[RPBE//rev-vdW-DF2] reaction Ru(Cp)* + H* → Ru* + CpH* on Ru(10-15) (remark: this method puts whole depositions too far uphill): reaction energy E_rxn, non-interacting separate adsorbates = 0.67 eV
[r2SCAN+rVV10] bare (110) face of molybdenum, reaction SiMe3Cl → C3H8ClSi* + H* (by C-H scission; SiMe3Cl = chlorotrimethylsilane), 1.12 nm² cell (remark: not checked against measurements): energy change from isolated reactants to adsorbed products, surface annealed = -1.75 eV